KMn2FeO6 [Cmcm], (001) surface
functional: r2SCAN+U
remark: may be polar
surface energy: 0.93 J m⁻²